First-principles data

At the DFT-HSE06 level, the (010) facet of arsenopyrite-type RuAsS (AsS-terminated, with 2 Ru beneath, from the bulk band edges) shows an ionization potential of 5.75 eV.
According to r²SCAN with HSE06 band edges, O vacancy in Ca4Ta2O9 in P21/c (site 4e at 0.2 0.7 0.63) has an emission width at 300 K (hole capture at charge +1) of 0.72 eV.
At the r²SCAN with HSE06 band edges level, a Ca vacancy (V_Ca) in Li4Ca(BO3)2 in #58 (under the most favorable growth conditions for the defect) (remark: further charges may be stable) shows a formation energy with Fermi level at valence band top (charge +2) of 4.65 eV, a formation energy with Fermi level at valence band top (charge -1) of 5.23 eV and a formation energy with Fermi level at valence band top (charge -2) of 7.68 eV.
At the DFT-HSE06 level, the (10-1) facet of Bi2InS4Cl in #12 (S-terminated, with S and Bi beneath, from the bulk band edges) shows an electron affinity of 4.76 eV.
According to DFT-r2SCAN, the (010) facet of YAsP4 in #11 (terminated by half a plane of YAs, with P beneath, from the bulk band edges) has an ionization potential of 5.06 eV.
At the r²SCAN with HSE06 band edges level, a substitutional F impurity at the S site (F_S) in CuHg2GaS4 in #82 (under the most favorable growth conditions for the defect) (remark: further charges may be stable) shows a formation energy with Fermi level at valence band top (charge +1) of 0.19 eV and a formation energy with Fermi level at valence band top (charge -1) of 2.00 eV.
At the r²SCAN+rVV10 level, a self-localized hole in O'-form phosphorus pentoxide shows a trapping energy of 1.09 eV, a level above valence band of 2.62 eV, a distortion energy of 1.53 eV and a hopping barrier of 0.52 eV.
At the DFT-HSE06 level, F on O's site next to a vacancy of Al in alpha-Al2O3 in R-3c (remark: F_O–v_Al(+3) can rearrange into a lower defect; the host may rearrange around F_O–v_Al(+3); the host may rearrange around F_O–v_Al(+2)) shows a transition level above valence band (+3/+2) of 0.21 eV and a transition level below conduction band (+3/+2) of 7.89 eV.
According to DFT-r2SCAN, the (001) facet of FeNiP6 in #12 (terminated by 2 P, with Ni2P2 beneath) has a work function of 5.23 eV.
At the r²SCAN+rVV10 with HSE06 band edges level, F on Se's site in YBiSe3 in P21/m (site 2e at 0.98 0.25 0.66) (remark: further charges may be stable) shows an emission width at 300 K (hole capture at charge 0) of 0.45 eV.
According to r²SCAN with HSE06 band edges, a Zn vacancy (V_Zn) in Li3Zn2SbO6 in #12 (remark: further charges may be stable) has a zero phonon line (electron capture at charge -1) of 3.27 eV, a relaxation energy (electron capture at charge -1) of 1.33 eV, a mean phonon energy (electron capture at charge -1) of 58 meV, a lower bound on the Huang Rhys factor (electron capture at charge -1) of 22.8, a classical barrier to nonradiative capture (electron capture at charge -1) of 0.71 eV and an emission peak if radiative (electron capture at charge -1) of 1.94 eV.
At the r²SCAN+rVV10 level, a self-localized hole in Cu2MgSnTe4 in #82 (remark: no self-trapped carrier was found) shows a trapping energy of 0.00 eV.